- amorphous Ga-Zn oxide (Ga:Zn = 2:1), Ga atom (bonded to 5 O; 3.50 Å from the defect) at an O vacancy holding one H (charge -1; as H on metal; the missing O was bonded to 2 Ga and 2 Zn; nearest metals Ga at 1.6 Å, Ga at 2.1 Å, Zn at 2.4 Å, Zn at 3.3 Å and Zn at 3.4 Å): r2SCAN (remark: not checked against measurements; a learned potential made the glass; metals trap two of the electrons; includes a lasting rearrangement of the glass; without the cell's charged background, about 0.2 eV higher per unit of positive charge; with the core hole its sign may differ) Ga 1s binding energy shift without final-state effects, relative to the Ga average in the defect-free film -0.34 eV, initial-state chemical shift of the Ga 1s XPS binding energy from the same atom's defect-free value 0.00 eV